{"compound": "Ru2Ge", "space_group": "Pnma", "method": "DFT (PBEsol)", "formation enthalpy [eV/atom]": -0.11}
{"compound": "SrYPb6", "space_group": "Fm-3m", "method": "SCAN", "formation enthalpy [eV/atom]": -0.46}
{"compound": "Mn2CoPd8", "space_group": "C2/m", "method": "DFT (PBEsol)", "remark": "doubtful", "formation enthalpy [eV/atom]": -0.09}
{"compound": "Ti3IrO", "space_group": "Cmcm", "method": "HSE06 hybrid DFT", "remark": "doubtful: it includes the strain energy of another functional's geometry", "formation enthalpy [eV/atom]": -1.58}
{"compound": "Ti4Nb2CN5", "space_group": "C2/m", "method": "r2SCAN+D3(BJ)", "remark": "doubtful: it includes the strain energy of another functional's geometry", "formation enthalpy [eV/atom]": -1.64}
{"compound": "Y4SiSe3", "space_group": "I4/mmm", "method": "SG4", "remark": "doubtful: it includes the strain energy of another functional's geometry", "formation enthalpy [eV/atom]": -1.66}
{"compound": "Ag2Ga2S3O", "space_group": "C2", "method": "DFT (PBEsol)", "formation enthalpy [eV/atom]": -0.67}
{"compound": "Y2GeAs", "space_group": "Cmcm", "method": "DFT (PBEsol)", "formation enthalpy [eV/atom]": -1.26}
{"compound": "ordered KPbAs0.5Sb0.5", "space_group": "P3m1", "method": "r2SCAN meta-GGA", "formation enthalpy [eV/atom]": -0.45}
{"compound": "Sc3Ta2NbC6", "space_group": "C2/m", "method": "MS-PBEl", "remark": "doubtful: it includes the strain energy of another functional's geometry", "formation enthalpy [eV/atom]": -0.68}
{"compound": "Ni2Cu3AlIn4", "space_group": "Cm", "method": "HSE06 hybrid DFT", "remark": "doubtful: it includes the strain energy of another functional's geometry", "formation enthalpy [eV/atom]": -0.18}
{"compound": "Cu3AgZn2Zr2Se8", "space_group": "C2", "method": "PET-OMat-S (machine-learned potential)", "formation enthalpy [eV/atom]": -0.63}
{"compound": "TiPt2Ga", "space_group": "P6_3/mmc", "method": "DFT (PBEsol)", "formation enthalpy [eV/atom]": -0.83}
{"compound": "Nb4WSi3", "space_group": "I4/mcm", "method": "r2SCAN meta-GGA", "formation enthalpy [eV/atom]": -0.64}
{"compound": "LaPdGa", "space_group": "P-6m2", "method": "WC", "formation enthalpy [eV/atom]": -0.81}
{"compound": "Ti2Pt2GaSb", "space_group": "I-42d", "method": "rev-vdW-DF2", "remark": "doubtful: it includes the strain energy of another functional's geometry", "formation enthalpy [eV/atom]": -0.81}